Computed values

Formula & Symmetry & Case & observed & Method & Result \\
\hline
CdMg4Te5 & P3m1, no. 156 & - & - & r2SCAN+rVV10 & density 4.18 g/cm³; E_compound − E_competing phases 1 meV/atom; cohesive energy 3.04 eV atom⁻¹ \\
Na2MgSnSi4O12 & P2/c & (110) surface & - & r²SCAN & surface energy σ 1.3 J/m2 \\
FeNiTe & R3m, no. 160 & - & - & r²SCAN & E_form 0.0 eV atom⁻¹ \\
GeF4 & Cmce, no. 64 & - & - & r²SCAN & bulk modulus 26 GPa \\
Mo8CuNa15O32 & R-3m, no. 166 & - & - & r²SCAN & cell volume per atom 13 Å3/atom \\
Lu2O2S & P-3m1, no. 164 & - & density 9.02 g/cm³ (hexagonal) & r²SCAN & density 8.95 g/cm³; E_compound − E_competing phases -96 meV/atom; cohesive energy 6.92 eV atom⁻¹ \\
Mg11Sc4Si & P2_1/m, no. 11 & - & - & r²SCAN & modulus of rigidity 26 GPa; Young's modulus E 65 GPa \\
Ti3V2Si3 & P63/mcm & - & - & PBEsol & cell volume per atom 14 Å3/atom \\
PdAs3(100) surface & Im-3, no. 204 & - & - & r²SCAN & ΔE_ads of undissociated H2S at the r²SCAN level -0.24 eV \\
ZrAgCsTe2S & Pnma, no. 62 & - & - & r2SCAN+rVV10 & bulk modulus 31 GPa \\
Ta3Cs2IO12 & P4_332, no. 212 & - & - & HSE06 & theoretical Eg 4.3 eV \\
AlIn3N4 & Cm, no. 8 & - & - & HSE06 & magnetic moment per atom 0.0 μ_B/atom \\
Nb2Ta7NaC9 & P4/mmm, no. 123 & - & - & r²SCAN & cell volume per atom 12 Å3/atom \\
W2Al2Cu3O12(111) surface & Pn-3, no. 201 & - & - & r2SCAN+U & surface energy σ 1.6 J/m2 \\
TaIrSr2O6(110) surface & P2_1/c, no. 14 & - & - & r²SCAN & surface energy σ 1.7 J/m2 \\
Zn15Mg11Cu2Te27 & R3m, no. 160 & - & - & r²SCAN & bulk modulus 45 GPa \\
Ga2AlS4 & P-3m1 & (0001) surface & - & r2SCAN+rVV10 & depth of the valence band maximum below the vacuum level in semilocal DFT 7.62 eV; semi-local DFT electron affinity (EA) 5.73 eV \\
ReHf2(010) surface & Cmcm, no. 63 & - & - & r²SCAN & surface energy σ 2.4 J/m2 \\
Al2TaTi & Pmmn, no. 59 & - & - & r²SCAN & density 7.23 g/cm³; E_compound − E_competing phases 92 meV/atom; cohesive energy 5.27 eV atom⁻¹; DOS at EF 0.61 per eV per atom \\
orthorhombic perovskite PaNaO3(010) surface & - & - & - & r²SCAN & surface energy σ 1.1 J/m2 \\
InAu5Mn & Cm, no. 8 & - & - & r²SCAN & maximum local magnetic moment 4.26 μ_B; spontaneous magnetization 0.41 T; Fermi-level spin polarization magnitude 5 %; energy by which FM order is favored over the best competing order 9 meV per magnetic atom \\
Cu3NiSc2 & R-3m, no. 166 & - & - & r²SCAN & cell volume per atom 14 Å3/atom \\
Rh5IrSe8 & P2/m & - & - & r²SCAN & E_form -0.5 eV atom⁻¹ \\
Cu2GeS3 & Imm2, no. 44 & - & - & r²SCAN & modulus of rigidity 36 GPa; Young's modulus E 94 GPa \\